{"formula": "Ga2O3 in the amorphous phase", "case": "O atom (neighbours Ga at 1.83 Å (which has 4 O), Ga at 1.92 Å (3 O), Ga at 1.94 Å (4 O); 2.78 Å from the defect) at an O vacancy holding one H (charge 0; as H on metal; the missing O was bonded to 3 Ga; nearest metals Ga at 1.8 Å, Ga at 1.9 Å, Ga at 2.1 Å, Ga at 3.1 Å and Ga at 3.3 Å)", "xc": "HSE06 on r²SCAN geometries", "remark": "not checked against measurements; a learned potential made the glass; this form is never the stable one in HSE06", "¹⁷O isotropic hyperfine coupling constant [MHz]": -39.1, "principal ¹⁷O HFCC (smallest in magnitude) [MHz]": -32.0, "intermediate-magnitude ¹⁷O A-tensor principal component [MHz]": -32.2, "¹⁷O hyperfine principal value (largest in magnitude) [MHz]": -53.1}
{"formula": "amorphous InGaZnO4", "case": "O atom (neighbours Zn at 1.99 Å (which has 5 O), In at 2.03 Å (5 O), In at 2.05 Å (5 O); 1.57 Å from the defect) at an O vacancy (charge +1; the missing O was bonded to 3 In and 1 Ga; nearest metals In at 2.0 Å, In at 2.1 Å, In at 2.4 Å, Ga at 2.4 Å and Ga at 2.9 Å)", "xc": "HSE06 on r²SCAN geometries", "remark": "not checked against measurements; a learned potential made the glass; this form is never the stable one in HSE06", "¹⁷O isotropic hyperfine coupling constant [MHz]": -59.4, "principal ¹⁷O HFCC (smallest in magnitude) [MHz]": -48.2, "intermediate-magnitude ¹⁷O A-tensor principal component [MHz]": -48.6, "¹⁷O hyperfine principal value (largest in magnitude) [MHz]": -81.5}
{"formula": "In-Ga-Zn oxide (amorphous, 1:2:1 metal atomic ratio)", "case": "O atom (neighbours Ga at 1.84 Å (which has 4 O), Zn at 2.02 Å (4 O), In at 2.19 Å (6 O), In at 2.46 Å (5 O); 2.84 Å from the defect) at an O vacancy (charge +1; the missing O was bonded to 1 In, 1 Ga and 1 Zn; nearest metals In at 1.9 Å, Zn at 2.0 Å, Ga at 2.7 Å, Zn at 3.4 Å and Ga at 3.5 Å)", "xc": "r2SCAN", "remark": "not checked against measurements; a learned potential made the glass; it may ionize in a larger cell; this form is never the stable one in HSE06", "¹⁷O isotropic hyperfine coupling constant [MHz]": -92.0, "principal ¹⁷O HFCC (smallest in magnitude) [MHz]": -82.0, "intermediate-magnitude ¹⁷O A-tensor principal component [MHz]": -82.0, "¹⁷O hyperfine principal value (largest in magnitude) [MHz]": -111}
{"formula": "amorphous oxide of Ga and Zn in the atomic ratio 1:5", "case": "O atom (neighbours Ga at 1.84 Å (which has 3 O), Zn at 1.92 Å (4 O), Zn at 1.96 Å (4 O); 2.9 Å from the defect) at an O vacancy (charge +1; the missing O was bonded to 1 Ga and 2 Zn; nearest metals Ga at 1.8 Å, Zn at 1.9 Å, Zn at 2.6 Å, Zn at 2.8 Å and Zn at 2.9 Å)", "xc": "LAK on r²SCAN geometries", "remark": "not checked against measurements; a learned potential made the glass; this form is never the stable one in HSE06", "¹⁷O isotropic hyperfine coupling constant [MHz]": -47.1, "principal ¹⁷O HFCC (smallest in magnitude) [MHz]": -35.8, "intermediate-magnitude ¹⁷O A-tensor principal component [MHz]": -36.1, "¹⁷O hyperfine principal value (largest in magnitude) [MHz]": -69.5}
{"formula": "In-Ga-Zn oxide (amorphous, 1:1:4 metal atomic ratio)", "case": "O atom (neighbours Ga at 1.83 Å (which has 3 O), Ga at 1.88 Å (4 O), Zn at 2.09 Å (4 O); 2.86 Å from the defect) at an O vacancy (charge +1; the missing O was bonded to 1 Ga and 2 Zn; nearest metals Ga at 1.7 Å, Zn at 1.9 Å, Zn at 2.8 Å, Ga at 3.3 Å and Zn at 3.4 Å)", "xc": "r2SCAN", "remark": "not checked against measurements; a learned potential made the glass; this form is never the stable one in HSE06", "¹⁷O isotropic hyperfine coupling constant [MHz]": -36.7, "principal ¹⁷O HFCC (smallest in magnitude) [MHz]": -19.3, "intermediate-magnitude ¹⁷O A-tensor principal component [MHz]": -19.9, "¹⁷O hyperfine principal value (largest in magnitude) [MHz]": -70.8}
{"formula": "amorphous Ga-Zn oxide (Ga:Zn = 1:1)", "case": "O atom (neighbours Ga at 1.83 Å (which has 4 O), Ga at 1.86 Å (4 O), Zn at 2.06 Å (4 O); 2.62 Å from the defect) at interstitial H (charge 0; as H on metal; nearest metals Zn at 1.7 Å, Zn at 2.0 Å, Ga at 3.0 Å, Ga at 3.1 Å and Ga at 3.1 Å)", "xc": "r2SCAN", "remark": "a learned potential made the glass; this form is never the stable one in HSE06", "¹⁷O isotropic hyperfine coupling constant [MHz]": -32.3, "principal ¹⁷O HFCC (smallest in magnitude) [MHz]": -16.4, "intermediate-magnitude ¹⁷O A-tensor principal component [MHz]": -16.5, "¹⁷O hyperfine principal value (largest in magnitude) [MHz]": -64.0}
{"formula": "In-Ga-Zn oxide (amorphous, 1:3:6 metal atomic ratio)", "case": "O atom (neighbours Ga at 1.86 Å (which has 4 O), Ga at 1.93 Å (3 O), Zn at 1.93 Å (4 O); 2.73 Å from the defect) at an O vacancy (charge +1; the missing O was bonded to 2 Ga and 1 Zn; nearest metals Ga at 1.7 Å, Zn at 2.6 Å, Zn at 3.1 Å, Ga at 3.2 Å and Zn at 3.5 Å)", "xc": "r2SCAN", "remark": "not checked against measurements; a learned potential made the glass; this form is never the stable one in HSE06", "¹⁷O isotropic hyperfine coupling constant [MHz]": -82.0, "principal ¹⁷O HFCC (smallest in magnitude) [MHz]": -74.0, "intermediate-magnitude ¹⁷O A-tensor principal component [MHz]": -74.0, "¹⁷O hyperfine principal value (largest in magnitude) [MHz]": -98.0}